Simulation summary

half-Heusler IrHfSb by r²SCAN, quasi-harmonic to first order => mean linear thermal expansion coefficient at 300 K from r2SCAN 6.3 10⁻⁶/K, average linear thermal expansion coefficient from 300 to 1000 K calculated with r2SCAN 6.6 10⁻⁶/K, average Grüneisen parameter at 300 K (r2SCAN) 1.68
Na2KCsTe2 (P4mm) by r²SCAN+rVV10, quasi-harmonic to first order => mean linear thermal expansion coefficient at 300 K from r2SCAN 28.8 10⁻⁶/K, average Grüneisen parameter at 300 K (r2SCAN) 1.42, constant-volume thermal pressure coefficient at 300 K from the r2SCAN functional 1.54 MPa/K
LuBa2RbSi2O8 (C2/c) by r²SCAN, quasi-harmonic to first order => mean linear thermal expansion coefficient at 300 K from r2SCAN 11.5 10⁻⁶/K, average linear thermal expansion coefficient from 300 to 1000 K calculated with r2SCAN 12.5 10⁻⁶/K, average Grüneisen parameter at 300 K (r2SCAN) 1.48, constant-volume thermal pressure coefficient at 300 K from the r2SCAN functional 3.01 MPa/K
LaB2C2 (P4/mbm) by r²SCAN, quasi-harmonic to first order => mean linear thermal expansion coefficient at 300 K from r2SCAN 5.2 10⁻⁶/K, average linear thermal expansion coefficient from 300 to 1000 K calculated with r2SCAN 6.5 10⁻⁶/K, average Grüneisen parameter at 300 K (r2SCAN) 1.13, α_a (300 K, r2SCAN) 1.2 10⁻⁶/K, linear thermal expansion coefficient along the b axis at 300 K (r2SCAN) 1.2 10⁻⁶/K, coefficient of linear thermal expansion parallel to c at 300 K from DFT with the r2SCAN functional 13.0 10⁻⁶/K
Sc2BaSi3O10 (P2_1/m) by r²SCAN, quasi-harmonic to first order => mean linear thermal expansion coefficient at 300 K from r2SCAN 5.3 10⁻⁶/K, average linear thermal expansion coefficient from 300 to 1000 K calculated with r2SCAN 6.6 10⁻⁶/K, average Grüneisen parameter at 300 K (r2SCAN) 0.80, constant-volume thermal pressure coefficient at 300 K from the r2SCAN functional 1.79 MPa/K
SrCu2S2 (I4/mmm) by r²SCAN, quasi-harmonic to first order => mean linear thermal expansion coefficient at 300 K from r2SCAN 25.2 10⁻⁶/K, average Grüneisen parameter at 300 K (r2SCAN) 2.58, constant-volume thermal pressure coefficient at 300 K from the r2SCAN functional 5.66 MPa/K
Al3Hf4 (P6/mmm) by r²SCAN, quasi-harmonic to first order => mean linear thermal expansion coefficient at 300 K from r2SCAN 7.8 10⁻⁶/K, average linear thermal expansion coefficient from 300 to 1000 K calculated with r2SCAN 8.2 10⁻⁶/K, average Grüneisen parameter at 300 K (r2SCAN) 1.39, constant-volume thermal pressure coefficient at 300 K from the r2SCAN functional 2.82 MPa/K
SrS2 (C2/c) by r²SCAN, quasi-harmonic to first order => mean linear thermal expansion coefficient at 300 K from r2SCAN 16.1 10⁻⁶/K, average linear thermal expansion coefficient from 300 to 1000 K calculated with r2SCAN 16.8 10⁻⁶/K, average Grüneisen parameter at 300 K (r2SCAN) 1.39